Computed values

Compound; Space group; System; Functional; Remark; Result
BaPt4Ge12; Im-3; Ag substituting for Pt, 1 in 8; DFT-PBEsol; -; density of states within about 0.4 eV of the Fermi level 0.461 states/eV per atom
BiCa₂O₄; I4₁/amd, #141; Sb-for-Bi substitution (Sb_Bi), 1/4 substitution; DFT-HSE06; -; density of states within about 0.4 eV of the Fermi level 0.188 states/eV per atom
CuSnBaSe₃; P2₁/m, #11; -; v2-sregTM; -; density of states within about 0.4 eV of the Fermi level 0.447 states/eV per atom
ZrNiGa; P-62m; Y substituting for Zr, 1 in 9; r2SCAN+SOC; -; density of states within about 0.4 eV of the Fermi level 0.414 states/eV per atom
Al₄RhMg₂Ge₂; C2/m, #12; -; DFT-r2SCAN; -; density of states within about 0.4 eV of the Fermi level 0.191 states/eV per atom
NbTaHfC₃; P3m1, #156; neutral Ta vacancy (V_Ta) (site 1 of 2), 48-atom supercell; DFT-HSE06; -; density of states within about 0.4 eV of the Fermi level 0.303 states/eV per atom
B2 cobalt monosilicide; -; -; DFT-r2SCAN; -; "density of states within about 0.4 eV of the Fermi level 0.493 states/eV per atom; spin polarisation near the Fermi level -63.56 %; largest spin moment on one atom 0.966 μB"
GaZn₃Pt₄Ca₂; P-4m2, #115; neutral Ca self-interstitial (Caᵢ), 30-atom supercell; HSE12s; -; density of states within about 0.4 eV of the Fermi level 0.280 states/eV per atom
PtRuO₄; I4₁md, #109; -; DFT-HSE06; -; density of states within about 0.4 eV of the Fermi level 0.187 states/eV per atom
Cr₂Zr₂HfN₅; C2/m, #12; neutral N vacancy (V_N) (next to 2 Cr, 1 Hf and 3 Zr), 30-atom supercell; r2SCAN-L; -; "density of states within about 0.4 eV of the Fermi level 0.369 states/eV per atom; spin polarisation near the Fermi level 9.43 %; net spin moment of the cell 15.37 μB; largest spin moment on one atom 2.785 μB"
Cu₁₄Au₂₀Pt; R3, #146; -; DFT (LDA); -; density of states within about 0.4 eV of the Fermi level 0.288 states/eV per atom
Ga₂InN₂As; P3m1, #156; -; DFT (LDA); -; density of states within about 0.4 eV of the Fermi level 0.090 states/eV per atom
Nb₈Sc; I4/mmm, #139; -; DFT-PBEsol; -; density of states within about 0.4 eV of the Fermi level 1.351 states/eV per atom
RhSrGe₃; I4mm, #107; neutral Ge vacancy (V_Ge) (4-fold site), 25-atom supercell; BEEF-vdW; -; density of states within about 0.4 eV of the Fermi level 0.438 states/eV per atom
InAg₂La₅; I4/mcm, #140; neutral La self-interstitial (Laᵢ), 32-atom supercell; DFT-r2SCAN; -; density of states within about 0.4 eV of the Fermi level 1.122 states/eV per atom
Ni₄Co₇Ru; P3m1, #156; -; WC; -; "density of states within about 0.4 eV of the Fermi level 1.109 states/eV per atom; spin polarisation near the Fermi level -45.32 %; largest spin moment on one atom 1.732 μB"
Cu₃Pt; Pm-3m, #221; Be-for-Pt substitution (Be_Pt), 1/8 substitution; BEEF-vdW; doubtful; density of states within about 0.4 eV of the Fermi level 0.327 states/eV per atom
B35 iron monogermanide; -; Rh-for-Ge substitution (Rh_Ge) (site 2 of 2), 1/18 substitution; DFT-r2SCAN; -; "density of states within about 0.4 eV of the Fermi level 0.568 states/eV per atom; spin polarisation near the Fermi level -9.01 %; net spin moment of the cell 36.41 μB; largest spin moment on one atom 2.182 μB"
Ag₂RhMg₆; P-3m1, #164; -; DFT-PBEsol; -; density of states within about 0.4 eV of the Fermi level 0.356 states/eV per atom
YLa₂P₂; P4/mbm, #127; -; vdW-DF-cx; -; density of states within about 0.4 eV of the Fermi level 0.796 states/eV per atom
Co₄HfY; F-43m, #216; Lu-for-Y substitution (Lu_Y), 1/4 substitution; DFT-PBEsol; -; "density of states within about 0.4 eV of the Fermi level 1.243 states/eV per atom; spin polarisation near the Fermi level -37.94 %; largest spin moment on one atom 0.839 μB"
PtNbHfS₆; P3m1, #156; neutral Pt self-interstitial (Ptᵢ), 36-atom supercell; r2SCAN+rVV10; -; density of states within about 0.4 eV of the Fermi level 0.256 states/eV per atom
Bi₂La₇SbN₂; I4/mmm, #139; -; optB88-vdW; -; density of states within about 0.4 eV of the Fermi level 0.816 states/eV per atom
YMnPt6; P4/mmm; -; BEEF-vdW; -; "density of states within about 0.4 eV of the Fermi level 0.751 states/eV per atom; spin polarisation near the Fermi level 9.84 %; largest spin moment on one atom 3.894 μB"
rock-salt hafnium(III) nitride; Fm-3m, #225; Cl-for-N substitution (Cl_N), 1/27 substitution; DFT-PBEsol; -; density of states within about 0.4 eV of the Fermi level 0.319 states/eV per atom
Ir₂SrSi₂; I4/mmm, #139; -; DFT-HSE06; -; density of states within about 0.4 eV of the Fermi level 0.218 states/eV per atom
La3Rh9B2Ge; P-3m1; C substituting for B, 25% C; SCAN; -; density of states within about 0.4 eV of the Fermi level 0.491 states/eV per atom
1T-niobium(IV) telluride; -; Zr-for-Nb substitution (Zr_Nb), 1/9 substitution; rVV10; -; density of states within about 0.4 eV of the Fermi level 0.645 states/eV per atom
GaZnCoRh; F-43m, #216; neutral Ga antisite on the Rh site (Ga_Rh), 32-atom supercell; SOGGA11; -; density of states within about 0.4 eV of the Fermi level 0.552 states/eV per atom
Zn₃Ni₂Ca; P6/mmm, #191; Sn-for-Zn substitution (Sn_Zn) (site 1 of 2), 11.1% Sn doping; DFT-HSE06; -; density of states within about 0.4 eV of the Fermi level 0.395 states/eV per atom
ordered Ta₀.₃₇₅Nb₀.₆₂₅; P4/mmm, #123; -; DFT-HSE06; -; density of states within about 0.4 eV of the Fermi level 1.177 states/eV per atom
AlCoIrTi; P4mm, #99; Cu-for-Ir substitution (Cu_Ir), 1/8 substitution; DFT-HSE06; -; density of states within about 0.4 eV of the Fermi level 0.326 states/eV per atom